When β-Cu₂P₂O₇ is calculated with PBE+U+D3(BJ) (remark: not the ground state), the maximum site-projected spin moment is 0.762 μ_B. We ran LDA on GaAlAsBi in #24 and found that its minimum optical phonon frequency ω_min at the Γ point (imaginary modes negative) is 50.77 cm⁻¹.